DFT results

orthorhombic palladium monogermanide(010) surface, thickness t = 3.6 Å by r2SCAN+rVV10 => electronic DOS in a window of about ±0.4 eV centered on the Fermi energy 0.520 states/eV per atom
Nb2Br5Cl3 (Cm) by r2SCAN+D3(BJ)-ATM => mixing energy relative to NbCl$_{4}$ and NbBr$_{4}$ in the C2/m structure 13.86 meV/atom
ZnTe (zinc telluride) (P6$_{3}$mc, no. 186), (10-10) slab, thickness t = 3.7 Å by HSE06@PBE => ionisation energy 5.93 eV [expt.: ZnTe (F-43m): ionisation energy = 5.79 eV]
GeSiO$_{4}$(010) surface (Cmmm, no. 65), thickness t = 15.3 Å by HSE06@PBE => computed VBM–CBM gap 4.16 eV
ScIn$_{2}$AlN$_{4}$, (010) film, ~8 Å thick, indexed on the ordered crystal's axes, outermost N replaced by P by HSEsol => CBM depth below vacuum 4.13 eV
WTiTe$_{4}$, sheet by GGA-PBEsol (remark: doubtful) => unit-cell parameter a 3.473 angstrom
hexagonal zinc selenide(10-10) surface, thickness t = 6.9 Å by HSE06@PBE => ionisation energy 6.34 eV [expt.: ZnSe (F-43m): ionisation energy = 6.7 eV (approximate value)]
B$_{2}$PN (Cm, no. 8) by DFT-LDA => ΔE$_{f}$ -0.47 eV/atom
Cu$_{2}$TlSe$_{2}$(101) surface (I4/mmm, no. 139), thickness t = 11.0 Å by GGA-PBEsol => average distance from each atom to its closest neighbor 2.542 angstrom, z$_{max}$ − z$_{min}$ of the slab's atomic positions 10.32 angstrom, closest atom–atom distance 2.307 angstrom
TiIrBr6 (C2/c) by r²SCAN => largest local spin magnetic moment μ$_{spin}$ 0.785 μ_B
Ni$_{6}$Sn$_{2}$BiSb (Pmm2, no. 25) by r²SCAN (remark: doubtful: it includes the strain energy of another functional's geometry) => ΔE$_{f}$ -0.04 eV/atom
FePtPd$_{2}$Ni$_{2}$(100) surface (C2, no. 5), thickness t = 4.3 Å by GGA-PBEsol => electronic DOS in a window of about ±0.2 eV centered on the Fermi energy 1.164 states/eV per atom, spin polarisation near the Fermi level -57.83 %, largest local spin magnetic moment μ$_{spin}$ 3.123 μ_B
GaAlN$_{2}$(100) surface (Pmn2$_{1}$, no. 31), thickness t = 4.7 Å by HSE06@PBE => CBM depth below vacuum 3.44 eV
τ-boride Zr$_{2}$Co$_{21}$B$_{6}$, neutral oxygen interstitial defect (O$_{\mathrm{i}}$), 29 atoms/cell by GGA-PBE => maximum host-atom displacement 0.190 angstrom
Cu2Ga2Se3S (I4/mmm) by SevenNet-0 (machine-learned potential) => ΔE$_{f}$ -0.21 eV/atom
Ta$_{6}$AlSiC$_{4}$ (P-6m2, no. 187), nitrogen at the carbon position (N$_{\mathrm{C}}$) (site 1 of 2), 1 out of 16 by r²SCAN => electronic DOS in a window of about ±0.4 eV centered on the Fermi energy 0.324 states/eV per atom